gaseous GaBr3(py), name: tribromo(pyridine)gallium / G0W0@ωB97X-D3(BJ)//ωB97X-D3(BJ) (remark: not checked against measurements) / binding energy of occupied level 20 (counted from the highest, with levels of like energy grouped): 26.7 eV / binding energy of occupied level 21 (counted from the highest, with levels of like energy grouped): 26.7 eV / binding energy of occupied level 22 (counted from the highest, with levels of like energy grouped): 26.8 eV / binding energy of occupied level 23 (counted from the highest, with levels of like energy grouped): 30.9 eV
gaseous Ga(C5Me5)Me2, name: dimethyl(pentamethylcyclopentadienyl)gallium / G0W0@ωB97X-D3(BJ)//ωB97X-D3(BJ) (remark: not checked against measurements) / binding energy of occupied level 20 (counted from the highest, with levels of like energy grouped): 24.8 eV / binding energy of occupied level 21 (counted from the highest, with levels of like energy grouped): 24.9 eV / binding energy of occupied level 22 (counted from the highest, with levels of like energy grouped): 24.9 eV / binding energy of occupied level 23 (counted from the highest, with levels of like energy grouped): 26.5 eV